Calculated properties

Q: What does r2SCAN+rVV10 give for P63/mmc Ta3AlC2(0001) on Fm-3m Rb2Te(111)?
A: The shortest distance across the interface is 2.97 angstrom and the interfacial dipole is 4.28 eV.

Q: What does r2SCAN+rVV10 give for Pnma CaTiO3(010) on Pm-3m SrTiO3(100)?
A: The work of separation per unit area is 2.86 J/m², the shortest distance across the interface is 1.92 angstrom and the interfacial dipole is -2.15 eV.

Q: What does r2SCAN+rVV10 with HSE06 band edges give for I41/amd Sn(100) on P212121 BaSiO3(001) (remark: this method failed a lab check: a barrier's change between two metals on one substrate)?
A: The Schottky barrier height for electrons is 2.09 eV and the Schottky barrier height for holes is 4.37 eV.

Q: What does r2SCAN+rVV10 with HSE06 band edges give for SiO2(101) (P43212) with an orthorhombic ZrSi2(010) overlayer, coincidence cell 2 (remark: this method failed a lab check: a barrier's change between two metals on one substrate)?
A: The Schottky barrier height for electrons is 2.79 eV and the Schottky barrier height for holes is 4.80 eV.